Calculated properties

Si, defect pair of Pt at a substitutional site and a H interstitial defect (Pt_Si–H_i), Cs-symmetric defect, net charge +1 by RPBE at r2SCAN's lattice (remark: the structure may be metastable in r2SCAN; may depend on the cell's size and k-points) => bond length H-Pt (at the defect) 1.691 Å
H-terminated Si0.5Ge0.5(001)-(2×1) at the in-plane lattice parameter of Si (−2.0% strain), reaction H* + H* → H2(g) (recombinative desorption) at the two atoms of one dimer (Si-H and Ge-H), 2.36 nm² simulation cell by HSE06-D3(BJ)//r2SCAN+rVV10 (remark: not checked against measurements; one random arrangement of the alloy; other bonds change too; the surface rearranged as it relaxed) => reaction energy (to the separated products) 1.76 eV, reaction energy (to the adsorbed products, before desorption) 1.67 eV, desorption energy of the gaseous product 0.09 eV
Sc-doped m-ZrO2 (P21/c), 6.25 cat% Sc, with 1.56% compensating O vacancies, εxx = εyy = 0% referred to the polar phase's (001) plane, this phase's own lowest-energy orientation, one SQS realization, Zr30Sc2O63 by HSE06 on r2SCAN+rVV10 geometries (remark: not checked against measurements) => highest filled level relative to the polar Pca21 film's (aligned at the anions) -0.09 eV, lowest empty level relative to the polar Pca21 film's (aligned at the anions) -0.01 eV
gaseous Ru(CO)3(CNMe)⁺, doublet, cation of: tricarbonyl(methyl isocyanide)ruthenium by ωB97X-D3(BJ) => zero-point energy 2.003 eV
a-In–Ga–Zn–O with cation ratio In:Ga:Zn = 2:2:1, In atom (bonded to 5 O; to 4 O without the defect; 3.01 Å from the defect) at interstitial H (charge +1; as a hydroxyl; nearest metals Ga at 2.4 Å, In at 2.6 Å, In at 2.7 Å, In at 3.0 Å and Ga at 3.3 Å) by HSE06 on r2SCAN geometries (remark: such values missed their lab check, which had only other elements; a learned potential made the glass; includes a lasting rearrangement of the glass) => quadrupole coupling C_Q of ¹¹⁵In -230 MHz
β-Ga2O3 [C2/m], Cu substitutional on Ga (Cu_Ga), at the Ga site with 6 O neighbors (average distance 2.00 Å), spin moment 2 μB in the 0 charge state and 1 μB in the -1 charge state by DD-r2SCAN (remark: the host also self-traps holes; such values missed their lab check) => vertical emission energy if radiative (hole capture at charge -1) 1.62 eV, vertical photoionization energy (hole release from charge 0) 3.76 eV
beta-Si3N4, defect pair of a P substitutional on Si and a N monovacancy (P_Si–V_N), most stable geometry for each charge state by DD-r2SCAN (remark: not checked against measurements) => relaxation volume (charge 0) -3.7 Å³, slope of the formation energy with tensile biaxial strain in the (001) plane (charge 0) 236 meV/%, slope of the formation energy with tensile strain under uniaxial stress along [100] (charge 0, minimum over orientations) 30 meV/%, slope of the formation energy with tensile strain under uniaxial stress along [100] (charge 0, maximum over orientations) 101 meV/%
a-In–Ga–Zn–O with cation ratio In:Ga:Zn = 10:1:1, O atom (bonded to 2 In and 1 Zn at 1.94 to 2.14 Å), pristine, quenched model 4 by r2SCAN with semicore states (remark: such values missed their lab check; a learned potential made the glass) => quadrupole coupling C_Q of ¹⁷O 4.07 MHz
a layer of atomic N on the Al-terminated RuAl(100) surface, 5.6 N atoms/nm² by r2SCAN+rVV10 on rescaled rev-vdW-DF2 geometries (remark: the same calculation in rev-vdW-DF2 missed its lab check on pure metals) => mean adsorption energy per N atom (N taken from gaseous NH3 minus 3/2 H2, negative if exothermic) 0.26 eV
cubic NiAl [Pm-3m], vacancy-mediated migration of Mo, replacing nickel, with a nickel-site vacancy as its partner by r2SCAN meta-GGA (remark: this method missed its lab check; an upper bound) => activation energy of diffusion at a fixed vacancy concentration 2.71 eV
decomposition of surface-bound Ti(CH3NCH2) to Ti* and CH3NCH2* on N/Ti-terminated TiN (100) by r2SCAN+rVV10//rev-vdW-DF2 (remark: this method puts whole depositions too far uphill) => reaction energy (each species adsorbed separately) 1.90 eV
gaseous TiCl(OH), name: chloro(hydroxo)titanium by ωB97X-D3(BJ) => harmonic wavenumber (mode 1 of 6 in ascending order) 20 cm-1, harmonic wavenumber (mode 2 of 6 in ascending order) 388 cm-1, harmonic wavenumber (mode 3 of 6 in ascending order) 446 cm-1, harmonic wavenumber (mode 4 of 6 in ascending order) 454 cm-1, harmonic wavenumber (mode 5 of 6 in ascending order) 739 cm-1, harmonic wavenumber (mode 6 of 6 in ascending order) 3983 cm-1
ZrSi2 [Cmcm], randomly placed Si vacancies, 5.9 per 100 lattice sites, or 9% of the Si sites by LDA on PBEsol geometries => density of states at the Fermi level 0.31 states/(eV atom)
a-SiO2 with a surface OH coverage of 4.1 per nm², reaction [C4H7O2]* + Hf(NMe2)4 → NMe2* + [C4H7O2]Hf(NMe2)3 (Hf(NMe2)4 = tetrakis(dimethylamido)hafnium) at a full inhibitor layer of butanoic acid (bound by nPrCOOH + OH* → C4H7O2* + H2O; 3.4 per nm²), 1.45 nm² periodic slab model by optB88-vdW//r2SCAN+rVV10 (remark: not checked against measurements; one patch of a glass that a learned potential made; the slab has a lower form) => reaction energy (from the separated reactants to the adsorbed products) -2.06 eV
a-In–Ga–Zn–O with cation ratio In:Ga:Zn = 1:1:4, O atom (bonded to 1 Ga and 3 Zn; to 1 Ga and 2 Zn without the defect; 3.07 Å from the defect) at an O vacancy (charge 0; the missing O was bonded to 1 In, 1 Ga and 1 Zn; nearest metals Ga at 1.4 Å, Zn at 1.5 Å, In at 2.8 Å, Ga at 3.3 Å and Zn at 3.5 Å) by LAK on r2SCAN geometries (remark: such values missed their lab check; a learned potential made the glass) => quadrupole coupling C_Q of ¹⁷O 1.96 MHz
gaseous AlMe2Br, name: bromodimethylaluminium by r2SCAN-D4//ωB97X-D3(BJ) (remark: not checked against measurements) => adiabatic electron affinity 0.56 eV, anion vertical detachment energy 1.47 eV